Crystal & Functional & Remark & Result \\
\hline
Pt3In/AlP(001) stack & r²SCAN & - & interface energy 0.08 J/m² \\
HfO2(011) (Pbca)/fcc Pt(111) interface & r2SCAN+rVV10 & this method missed its lab check & static permittivity of the film's bulk crystal along the normal 19.6; electronic permittivity of the film's bulk crystal along the normal 4.79 \\
Cu(001)/rutile-structured TiO2(101) & r2SCAN+rVV10 & - & spacing 1.73 Å \\
ScB12/AlGaSb2(001) stack & r²SCAN & - & interface energy 1.16 J/m² \\